chemisorbed oxygen on Ti(0001) dosed at 350 K with 3 L of O₂; kinetic Monte Carlo on the mean of r²SCAN and BEEF-vdW; oxygen coverage 0.30 ML
chemisorbed oxygen on Ta(110) dosed at 600 K with 300 L of O₂; kinetic Monte Carlo on the mean of r²SCAN and BEEF-vdW (remark: a saddle wasn't confirmed); oxygen coverage 1 ML
chemisorbed oxygen on Pt(111) dosed at 400 K with 30 L of O₂; kinetic Monte Carlo on the mean of r²SCAN and BEEF-vdW (remark: a saddle wasn't confirmed); oxygen coverage 0.00 ML
chemisorbed oxygen on Ni(111) dosed at 250 K with 200 L of O₂; kinetic Monte Carlo on r²SCAN (VASP); oxygen coverage 0.43 ML
chemisorbed oxygen on Rh(111) dosed at 450 K with 4.9 L of O₂; kinetic Monte Carlo on BEEF-vdW (VASP); oxygen coverage 0.35 ML
chemisorbed oxygen on Zr(0001) dosed at 600 K with 300 L of O₂; kinetic Monte Carlo on the mean of r²SCAN and BEEF-vdW (remark: a bulk oxide is more stable); oxygen coverage 1 ML
oxygen on Mo(110), after 1 L of O2 at 450 K; kinetic Monte Carlo on the mean of r²SCAN and BEEF-vdW; oxygen coverage 0.10 ML
oxygen on V(110), after 1.4 L of O2 at 350 K; kinetic Monte Carlo on BEEF-vdW (VASP); oxygen coverage 0.30 ML
chemisorbed oxygen on Co(0001) dosed at 200 K with 30 L of O₂; kinetic Monte Carlo on BEEF-vdW (VASP, hop ceiling: 0.03); oxygen coverage 0.37 ML
O/Pt(1 ML)/Ir(111) (3 L O₂ dosed at 250 K); kinetic Monte Carlo on the mean of r²SCAN and BEEF-vdW; oxygen coverage 0.00 ML